Zn4SeS3 [P-43m], K dopant on a Zn site, alloy with an ordered atomic arrangement by DD-RSH-CAM → nearest-neighbour K–S distance, charge state +1 2.74 Å, K displacement from the ideal lattice site, charge state +1 1.67 Å, nearest-neighbour K–S distance, charge state 0 2.78 Å, K displacement from the ideal lattice site, charge state 0 0.40 Å, nearest-neighbour K–S distance, charge state -1 2.74 Å, K displacement from the ideal lattice site, charge state -1 0.33 Å
stibnite Sb2S3 [Pnma], K_i defect by DD-RSH-CAM → nearest-neighbour K–S distance, charge state +1 2.87 Å